DFT results

When an isolated pair of neutral Cr and Nb atoms (lowest electronic state found, the interaction energy over the bare nuclei's repulsion) is calculated with scalar-relativistic r2SCAN (remark: not checked against measurements), the screening function at an interatomic distance of 2 Å is -0.000230.

We ran PBEsol on rescaled r2SCAN geometries on a free-standing 1 nm diameter [010] nanowire of NiSi (Pnma) (22 atoms per repeat, as Ni11Si11) (remark: this method missed its lab check on elements' work functions) and found that its work function Φ is 4.65 eV.

When gaseous AsH(vinyl) (name: hydrido(vinyl)arsenic) is calculated with PBE0-D3(BJ)//ωB97X-D3(BJ) (remark: not checked against measurements), the vertical ionisation energy (VIE) is 8.21 eV, the adiabatic ionisation potential (AIP) is 8.18 eV, the electron affinity at the fixed neutral geometry is 1.12 eV, the adiabatic electron affinity EA_ad is 1.21 eV and the vertical electron detachment energy of the anion is 1.21 eV.

When the reaction HfCl4 → HfCl3* + Cl* at a full inhibitor layer of aniline (bound by aniline → C6H6N* + H*; 1.4 per nm²) on dehydrated a-SiO₂ (1.4 free OH nm⁻², strained and exposed Si) (1.45 nm² of surface per supercell) is calculated with r2SCAN+rVV10 (remark: an unconfirmed saddle; one patch of a glass that a learned potential made; the slab has a lower form), the d(Hf–O) of the reacting pair at the TS is 1.91 angstrom, the d(Cl–Si) of the reacting pair at the TS is 2.55 angstrom, the d(Hf–Cl) of the reacting pair at the TS is 2.66 angstrom and the d(O–Si) of the reacting pair at the TS is 3.35 angstrom.

We ran DFT-HSE06 on a complex of a P atom occupying a Si lattice site and a C atom occupying a N lattice site in β-N₄Si₃ (most stable geometry for each charge state) (remark: not checked against measurements) and found that its hydrostatic strain-induced shift in formation energy for charge state q = 0 at ΔV/V = -1.5% is -1 meV, its hydrostatic strain-induced shift in formation energy for charge state q = 0 at ΔV/V = +1.5% is 0 meV, its E_form(ε_biax = -2%) − E_form(ε_biax = 0), (001) plane, q = 0 is -29 meV, its E_form(ε_biax = +2%) − E_form(ε_biax = 0), (001) plane, q = 0 is 23 meV, its formation enthalpy change of the defect in charge state 0 with uniaxial loading along [100] to -1% strain, preferred orientation is -47 meV and its formation enthalpy change of the defect in charge state 0 with uniaxial loading along [100] to +1% strain, preferred orientation is -21 meV.

We ran rev-vdW-DF2 on the reaction cyclo[CCHCHCHCH]* → cyclo[CCCHCHCH]* + H* on Al-terminated γ-TiAl(110) (remark: this method missed its lab check) and found that its activation energy from the adsorbed reactant is 0.11 eV.

We ran HSE06 (partly with r2SCAN force constants) + T-matrix and Boltzmann transport on interstitial Li in α-Al2O3 (R-3c) (charge +1, no free-carrier scattering, 1e20 defects/cm³, averaged over directions) (remark: the same calculation in r2SCAN missed its lab check on dopants that give free carriers; the defect's scattering is probably a little low) and found that its κL at 200 K is 64.2 W/m-K, its κL at 400 K is 24.2 W/m-K and its κL at 600 K is 15.6 W/m-K.

When a Zn atom (bonded to 4 O at 1.93 to 2.10 Å) in a-In-Zn-O (cation ratio In:Zn = 1:2) (defect-free, melt-quenched sample 2) is calculated with LAK on r2SCAN geometries (remark: such values missed their lab check; a learned potential made the glass; the sign means little, as η is near 1), the ⁶⁷Zn quadrupolar coupling constant C_Q is 18.1 MHz.

When the band of the antisymmetric deformation of CH3 bonded to N (the lower in wavenumber of 2 such; 2 modes per cell) at the reacting site before the step NMe2* + H* → HNMe2 (earlier: HNMe2 dissociates at a bond to H) on clean Ru(0001) (computational cell 1.0 nm² in area) is calculated with DFT-PBEsol (remark: such values missed their lab check in r2SCAN+rVV10), the intensity-weighted harmonic frequency ΣI_iω_i/ΣI_i is 1289 cm^-1.

When the reaction B-O + HF → B-F + H-O of one molecule with one B-O bond in Si₃₀B₈O₇₂ glass (a borosilicate with cation ratio B:Si = 4:15) (one reaction site chosen for a low transition state: 1.37 Å bond, attacked B 3-fold coordinated by O, leaving O linked to 1 B and 1 Si at 125° from the bond) is calculated with r2SCAN+rVV10 (remark: the glass is a bond-switching model; the attacked bond doesn't fully break), the zero-point energy correction to the transition-state energy relative to the free gas and the empty glass is -0.02 eV and the zero-point energy correction to the reaction energy (relative to the free gas and the empty glass) is 0.09 eV.

When Al(CH₂CHCH₂)(C₂H₅)₂* → Al(CH₂CHCH₂)(C₂H₅)* + C₂H₅* on Al/Co-terminated CoAl(110) is calculated with rev-vdW-DF2 (remark: this method puts whole depositions too far uphill; a bond is so stretched that an adsorbate may be little more than its pieces), the ΔEr (each adsorbed species calculated separately) is -0.36 eV.

We ran DFT-r2SCAN on an O atom (neighbours Ga at 1.86 Å (which has 4 O), Zn at 1.98 Å (4 O), Zn at 2.24 Å (4 O), In at 2.25 Å (5 O); 2.43 Å from the defect) at an O vacancy (charge +2; the missing O was bonded to 2 In, 1 Ga and 1 Zn; nearest metals Ga at 2.1 Å, In at 2.4 Å, Zn at 2.6 Å, In at 2.8 Å and Zn at 3.2 Å) in amorphous InGaZnO₄ (remark: such values missed their lab check; a learned potential made the glass; includes a lasting rearrangement of the glass) and found that its ¹⁷O quadrupolar coupling constant C_Q is 2.59 MHz and its EFG asymmetry parameter η is 0.67.

We ran ωB97M-V//ωB97X-D3(BJ) on the gas-phase reaction Hf(MeCp)2(CH3)2 + Si(NH2)4 → Hf(NHSi(NH2)3)(MeCp)(CH3)2 + MeCpH (second reactant: a molecular model of an amino group; surface modeled: silicon nitride; MeCpH: 1-methylcyclopentadiene) (remark: not checked against measurements; another of the model's groups binds in the highest saddle, which may lie too low) and found that its activation enthalpy at 298 K relative to the separated reactants on the singlet surface is 97.3 kJ mol⁻¹.

When the reaction CH3C(C)(CH3)NH2* → CH3C(C)(CH2)NH2* + H* on Co(0001) is calculated with rev-vdW-DF2 (remark: not checked against measurements), the ΔEr (each adsorbed species calculated separately) is 0.30 eV.

We ran r2SCAN+rVV10 on one Au adatom on free-standing monolayer 1H-MoS₂ with three vacant S columns around one ring (in its adsorbed configuration) (remark: this method missed its lab check) and found that its out-of-plane distance from the center plane of the sheet is 1.98 angstrom.

We ran B3LYP-D4/C-PCM on the first transition state in the aqueous oxidation of the Ge-Si bond of Ge(SiH3)(OH)2-SiH3 (a cluster model of SiGe) by H2O2 (1 further explicit water, etchant at 1 mol/L, multistep oxidation; at this point: Si-O forms and 2 H transfers) and found that its Ge-Si bond distance (bond to the leaving group) is 2.429 angstrom and its magnitude of the imaginary frequency ν‡ is 701 cm^-1.

We ran r2SCAN-D4//ωB97X-D3(BJ) on the gas-phase ligand exchange Mo(N(CH3)2)4 + SiH2Cl2 → Mo(N(CH3)2)3Cl + SiH2ClN(CH3)2 (remark: not checked against measurements) and found that its activation enthalpy at 298 K relative to the separated reactants on the singlet surface is 26.9 kJ mol⁻¹.

We ran ωB97M-V/SMD//B3LYP-D4 with no outer waters on the formation of [VOCl(H₂O)₄]⁺ from [VO(H₂O)₅]²⁺ and Cl⁻ in water with loss of H₂O (remark: this method missed its lab check; the method's mean absolute error on like measurements is 8.1 log units) and found that its common logarithm of the equilibrium binding constant at 25 °C is 9.7 and its ΔG° of reaction at 25 °C is -55.1 kJ mol⁻¹.

When gaseous Hf(NMe2)2(OMe) (name: bis(dimethylamido)(methoxo)hafnium) is calculated with ωB97X-D3(BJ), the ZPVE is 5.567 eV.

We ran r2SCAN+rVV10 on isolated Ti atom on defective free-standing ML 1T-ZrS₂ (one V_S, upper S sublayer) (remark: this method missed its lab check; may not be converged) and found that its saddle-point energy for permeation relative to the free atom is -2.77 eV, its relative energy of the pass-through transition state (zero: Ti atom in its bulk) is 2.11 eV and its energy at the through-sheet saddle point with respect to an adatom on the defect-free sheet is 1.82 eV.

We ran RPBE//rev-vdW-DF2 on the reaction CH2CHCH* + O* → CHCHCH* + OH* on Ni(111) (remark: not checked against measurements) and found that its ΔEr (each adsorbed species calculated separately) is 0.13 eV.

When SiFI₃ on the Si-terminated PtSi(011) surface (axes b < a < c) is calculated with rev-vdW-DF2 (remark: a pose with a barely broken bond is lower; some starts fell apart, so it may be short-lived), the ΔZPE_ads is 0.01 eV, the net charge of the adsorbed species by Bader analysis is 0.02 e, the work-function difference between the surface with and without the adsorbate, one adsorbate per 1.58 nm² is 0.03 eV and the ω_max of the adsorbate (harmonic) is 855 cm^-1.

We ran r2SCAN+rVV10 on antipolar orthorhombic (Pbca) HfO2 with uncompensated vacancies on 3.12% of the O sites (clamped to the polar phase's (111) plane at -2% biaxial strain, in its own lowest orientation, Hf32O62 cell) (remark: not checked against measurements) and found that its shortest axis of the pseudocubic unit cell is 4.956 angstrom, its bpc (apc ≤ bpc ≤ cpc) is 4.989 angstrom and its longest pseudocubic lattice parameter is 5.183 angstrom.

We ran transition-state theory on CCSD(T)//PBE0-D3(BJ) on the gas-phase reaction ZnCl(NEtMe) → ZnCl(NHMe) + C2H4 (remark: not checked against measurements) and found that its decadic logarithm of k∞ in s⁻¹ at a temperature of 200 °C is -17.0, its decadic logarithm of k∞ in s⁻¹ at a temperature of 300 °C is -11.7 and its decadic logarithm of k∞ in s⁻¹ at a temperature of 400 °C is -8.0.

We ran HISS on O interstitial in an amorphous In-Ga mixed oxide (In:Ga = 3:1 by moles of metal) (site with a peroxo group for q = 0, binding Ga (1.96 Å) and In (2.20 Å) through one O, Ga (1.88 Å) and In (2.56 Å) through the other) (remark: a learned potential made the glass; not checked against measurements, and a related check on crystals missed; a single hole may be bound too weakly; one site in one model) and found that its acceptor level (-/0) below Ec is 0.68 eV, its double acceptor level (2-/-) below Ec is 1.66 eV, its acceptor level (-/0) above Ev is 2.57 eV and its double acceptor level (2-/-) above Ev is 1.59 eV.

When CH₃C(O)OOH + SiHF(GeH₃)₂ → CH₃COOH + SiF(OH)(GeH₃)₂ (in water) (1 M undissociated species in pure water, implicit solvent only) is calculated with PBE0-D3(BJ)/SMD//B3LYP-D4 (remark: checked against only a few measurements), the G(products) − G(reactants) at 25 °C is -428.2 kJ mol⁻¹.

When gaseous WCl3Br2⁻ (triplet, anion of: dibromotrichlorotungsten) is calculated with PBE0-D3(BJ)//ωB97X-D3(BJ) (remark: the singlet is spin-contaminated, so the true gap is probably about twice this), the triplet-to-singlet electronic energy change is 0.41 eV.

When *SiBrN(CH₃)₂ → *N(CH₃)₂ + *SiBr on the Si-terminated (112) facet of tetragonal-phase WSi₂ is calculated with RPBE//rev-vdW-DF2, the activation energy from the adsorbed reactant is 0.04 eV.

When the gas-phase dissociation Sn(iPr)(NMe2) → Sn(NMe2) + iPr is calculated with r2SCAN-D4//ωB97X-D3(BJ) (remark: not checked against measurements), the bond dissociation energy at 0 K is 1.81 eV.

We ran ωB97M-V//ωB97X-D3(BJ) on the gas-phase dissociation ZrEtCl3⁻ → ZrCl3 + C2H5⁻ (remark: not checked against measurements) and found that its dissociation energy D_0 is 4.29 eV.

We ran DFT-PBEsol on TiO₂:Gd,F (rutile, 1 Gd_Ti + 1 F_O in 8 f.u.) (most stable ordering identified (P1), optimized at zero stress, undistorted rutile axes labeled so that a ≤ b) (remark: not checked against measurements; the cell is polar, so this may be a frozen ferroelectric's response; undoped rutile TiO2 comes out much too soft; includes local shifts around the defects) and found that its polarization estimated from nominal ionic charges is 5.8 μC cm⁻².

We ran r2SCAN+rVV10 on a Pbcn ZrO₂ (101) slab in vacuum (8 cation layers) (2 adsorbed H₂O per face per 41 Å² surface unit cell, indices based on a 5.0 × 5.6 × 5.2 Å unit cell) (remark: this method missed its lab check; the Pbcn crystal isn't quite a minimum; it may have no barrier to the lower form; only metastable) and found that its surface energy per unit area (mean of both faces, relative to the crystal and free H2O at 0 K) is 0.3 J m⁻².